With harmonic transition-state theory on r2SCAN+rVV10//rev-vdW-DF2, we obtain for Si₂H₆* → SiH₃SiH₂* + H* on Ir(111) with 2.5 Me-amd per nm² (1.61 nm² cell, Me-amd: N,N'-dimethylacetamidinate) (remark: the same calculation in rev-vdW-DF2 missed its lab check on clean surfaces' barriers; a bond is so stretched that an adsorbate may be little more than its pieces; the saddle is mainly another motion than the bond's breaking; further bonds break past the saddle) a log10 of the backward rate constant in s⁻¹ (300 °C, per site at unit coverages) of -10.9.

Calculations on RhH(CO)₄* → RhH(CO)₃* + CO* on Rh(111) with harmonic transition-state theory on r2SCAN+rVV10//rev-vdW-DF2 (remark: the same calculation in rev-vdW-DF2 missed its lab check on barriers; a ligand is bound by another atom than usual; the barrier may be far too high, as the path may not begin at the reactant's lowest pose; it probably has a faster way to split; the slab's lower magnetic state isn't used) yield a log10 of the backward rate constant in s⁻¹ (300 °C, per site at unit coverages) of 0.6.